Calculated properties

We ran rev-vdW-DF2//r2SCAN+rVV10 on the removal of one surface atom as GaCl3(g) on hydroxylated β-Ga2O3(010), with 5.8 terminal OH and 5.8 bridging OH per nm², after replacing 8.7 OH per nm² by Cl (1.37 nm² cell) (remark: not checked against measurements; a rebuilt layer, which a real surface needn't reach; an upper bound) and found that its E$_{rem}$, lowest value among the sites found, any ligands sourced from the surface is 1.28 eV. We ran LAK on r2SCAN geometries on a Ga atom (bonded to 5 O; 2.76 Å from the defect) at interstitial H (charge -1; as a hydroxyl; nearest metals In at 2.6 Å, In at 2.6 Å, Ga at 2.7 Å, Ga at 2.8 Å and In at 2.8 Å) in underdense amorphous InGaZnO$_4$ of density 5.24 g/cm³ (remark: such values missed their lab check; a learned potential made the glass; metals trap two of the electrons, and in HSE06 such forms are almost never as stable as charge +1) and found that its ⁷¹Ga C_Q is 16.9 MHz. When the gas-phase dissociative ionization e⁻ + In(NHMe) → In + NHMe⁺ (rearranged) + 2 e⁻ is calculated with CCSD(T)//ωB97X-D3(BJ) (remark: not checked against measurements), the thermodynamic threshold energy at 0 K is 8.69 eV. When a W–vacancy defect pair (W$_\text{Hf}$–V$_\text{O}$) in m-HfO$_2$ (most favourable atomic arrangement for each defect charge) is calculated with HSE (remark: not checked against measurements), the charge-state transition level (+/0) referenced to the VBM is 3.74 eV, the rate of change with pressure of E$_T$ − E$_V$ for the (+1/0) level is 6 meV/GPa and the pressure coefficient of the energy separation from the (+1/0) level up to the CBM is -6 meV/GPa.